SG4 run on Sc-Zn-Al compound Sc2ZnAl [P4/mmm], (110) biaxial strain, ε = +3% finished: calculated band gap = 0.00 eV
DFT-PBEsol run on Ag2ScInS4 (silver scandium indium sulfide) [I-4], shear strain of +1.2% between the [001] and [100] directions finished: static dielectric constant = 10.2